amorphous SiCN:H dielectric whose H atomic fraction is 39% (represented by Si$_{36}$N$_{22}$C$_{28}$H$_{54}$), reaction Si-H + NH3 → Si-NH2 + H2 of one molecule with one Si-H bond, one representative bond, length 1.49 Å, reacting Si center with 2 H and 2 C neighbors, departing H with 1 Si / PBE0-D3(BJ) on r²SCAN+rVV10 geometries (remark: the glass is a bond-switching model) / calculated HOMO–LUMO gap at Γ of the initial molecule-free cell 5.46 eV / calculated band gap E$_{g}$ of the simulation cell (Γ point, pre-reactive complex) 5.44 eV / calculated Γ-point band gap of the cell at the transition state 5.19 eV / calculated product-state energy gap of the cell at the Gamma point 5.46 eV
gaseous PdOBr, name: bromooxopalladium / B2GP-PLYP-D3(BJ)//ωB97X-D3(BJ) (remark: not checked against measurements; a ground state's spin is unsure) / AIE 10.13 eV
a-SiO$_{2}$ surface covered with fluorine at 4.1 atoms/nm², reaction HfCp(NMe2)3 → Hf(C5H5)(NMe2)2* + NMe2* (opening one of the surface's Si-O bonds; HfCp(NMe2)3 = (cyclopentadienyl)tris(dimethylamido)hafnium), surface cell area 1.45 nm² / r²SCAN+rVV10 (remark: not checked against measurements; one patch of a glass that a learned potential made; the slab has a lower form) / reaction energy from the separated reactants to the adsorbed products -1.59 eV
amorphous indium zinc oxide (1:2 In:Zn) with one O replaced by N, charge +1, as N bonded to an O, with O bonded to Zn at 1.94 Å, Zn at 2.29 Å, In at 2.31 Å, and N bonded to Zn at 2.02 Å, Zn at 2.05 Å, Zn at 2.07 Å, Zn at 2.09 Å, Zn at 2.45 Å / r²SCAN (remark: a learned potential made the glass) / d(O–N) 1.576 Å / highest harmonic vibrational frequency of the defect atoms (host fixed) 719 1/cm / net atomic charge of that O from Bader analysis -0.90 e / net atomic charge of that N from Bader analysis -0.97 e
TaN(001)/a-HfO$_{2}$/TaN(001) stack with 4.8 extra O atoms per nm², O atom (bonded to 3 Hf at 2.09 to 2.33 Å and 1 Ta at 2.10 Å; 2.0 Å into the amorphous HfO2 from the electrode's outer plane) in a stack / r²SCAN (remark: one small model of the interface; the stack has a lower, rebuilt form) / ground-state Bader charge of O -1.36 e / electron gain Δn at the core-hole site (bands within ~1 eV of E$_{F}$) -0.01
C(0001) (graphite), one impact of a neutral 14 eV Ar atom, 60° off-normal incidence, aimed along a line 1.74 Å from one top-layer C atom and 1.03 Å from another, substrate temperature 0 K, at the instant of maximum force on the projectile / RPBE on r²SCAN geometries (remark: not checked against measurements; one trajectory, not a mean) / E$_{pot}$ − E$_{pot}$(slab at rest, projectile at ∞) 2.81 eV
Mo(CH2CHCH2)Cp(CO)2 adsorbed on Mo(110) precovered with 4.6 NH per nm², supercell area of 1.75 nm² / RPBE//rev-vdW-DF2 (remark: the same calculation in rev-vdW-DF2 missed its lab check on clean surfaces) / adsorption energy, with more negative values meaning stronger binding -1.74 eV
wurtzite aluminum nitride, Zn dopant on an Al site, N↑ − N↓ equivalent to 1 μB at q = 0 and 0 μB at q = -1 / HISS (remark: such values missed their lab check) / vertical luminescence energy for conduction-band electron capture, initial defect charge 0 4.33 eV / vertical absorption energy for exciting an electron from the defect at charge -1 to the conduction band 6.11 eV / vertical emission energy for radiative capture of a hole by the defect in charge state -1 0.51 eV / E$_{abs}$ for hole photoemission to the valence band from q = 0 (vertical) 2.29 eV